Computed values

[MACE-MPA-0 (machine-learned potential)] LaYH2O4 [Pm, no. 6], neutral O-site vacancy (site 1 of 4), vs. pure elements, 32 atoms/cell: formation energy E_f = 5.38 eV
[PBE+D3(BJ)] GeSi2N4 [P2_1/m, no. 11], neutral Si-on-Ge antisite, vs. pure elements, 28 atoms/cell (remark: doubtful: it includes the strain energy of another functional's geometry): formation energy E_f = -2.36 eV